First-principles data

formula	space group	method	density of states within about 0.2 eV of the Fermi level [states/eV per atom]
tetragonal In2Ir3V	#123	rMS-RPBEl	0.670